First-principles data

GGA-PBE predicts that CrMnS<sub>4</sub> (Cmmm) (remark: not the ground state) has an E<sub>form</sub> of -0.39 eV per atom.

DFT-LDA gives ScB<sub>5</sub>N<sub>6</sub> (P-6m2) (remark: doubtful: it includes the strain energy of another functional's geometry) an E<sub>form</sub> of -0.39 eV per atom.

GGA-PBEsol gives SnSb<sub>2</sub>Te<sub>4</sub> (I-4m2) an E<sub>form</sub> of -0.07 eV per atom. Measurements on SnSb2Te4 (R-3m) find a formation enthalpy of -140.4 kJ/mol (298 K, EMF).

DFT-LDA predicts that P<sub>2</sub>WO<sub>6</sub> (Cmce) has an E<sub>form</sub> of -2.04 eV per atom.

GGA-PBEsol gives Ir<sub>2</sub>NiCuAl<sub>4</sub> (Cmmm) an E<sub>form</sub> of -0.70 eV per atom.

MACE-MPA-0 (machine-learned potential) predicts that YLiOTe (P3m1) has an E<sub>form</sub> of -1.93 eV per atom.

optB88-vdW predicts that W<sub>2</sub>MoGeSi<sub>5</sub> (Cm) has an E<sub>form</sub> of -0.11 eV per atom.

PBE+U predicts that Rb<sub>2</sub>KFe<sub>3</sub>O<sub>6</sub> (P-1) has an E<sub>form</sub> of -1.65 eV per atom.

PET-OMat-S (machine-learned potential) predicts that FeCo<sub>3</sub>Ni (Cm) has an E<sub>form</sub> of 0.01 eV per atom.

MACE-MPA-0 (machine-learned potential) gives LuVCd (Fmm2) (remark: doubtful: it relaxed to a cell whose proportions differ from the given one's by over 8%) an E<sub>form</sub> of 0.19 eV per atom.

GGA-PBEsol predicts that CdCuO<sub>2</sub> (P3m1) has an E<sub>form</sub> of -0.65 eV per atom.

r²SCAN predicts that LiNb<sub>2</sub>O<sub>5</sub> (Cmcm) (remark: doubtful: it includes the strain energy of another functional's geometry) has an E<sub>form</sub> of -2.63 eV per atom.